First-principles data

compound; symmetry; case; method; remark; N↑ − N↓ in the atom's Voronoi cell [electrons]; local s-channel spin population (PAW-sphere projection) [electrons]; p-projected spin magnetization within the atom's PAW sphere [electrons]; integrated d spin density inside the atomic PAW sphere [electrons]
diamond cubic Si; Fd-3m; B on Si's site next to Zn on Si's site, charge 0, spin 1/2, about Cs symmetry, nucleus: Si with 4 Si at 2.35 to 2.37 Å, 2.35 Å from the atom with the most spin, mean of 2 alike; HSE06; "the ground state is unsure; probably depends on the cell's size"; 0.038; 0.001; 0.014; 0.003